First-principles data

An O atom (bonded to 2 In and 1 Zn; 3.04 Å from the defect) (the higher in coupling of 2 such) at an O vacancy holding one H (charge +1; as H on metal; the missing O was bonded to 3 In and 1 Zn; nearest metals In at 1.8 Å, In at 2.5 Å, In at 2.8 Å, In at 2.9 Å and Zn at 3.0 Å) in amorphous InGaZnO4 of low density (5.53 g/cm³) was studied in HSE06 on r2SCAN geometries (remark: such values missed their lab check; a learned potential made the glass), where its ¹⁷O C_Q equals 6.09 MHz.